Simulation summary

With rev-vdW-DF2, we obtain for a (11-20)-oriented surface of ordered Hf0.5Zr0.5As0.5P0.5 in #164 (7.4 Å film) an electronic density of states near the Fermi level (within about 0.2 eV) of 0.599 states/eV per atom.

With HSE06, we obtain for the (10-11) surface of Pd7Ag6 in R-3m (13.3 Å film) an electronic density of states near the Fermi level (within about 0.2 eV) of 0.417 states/eV per atom.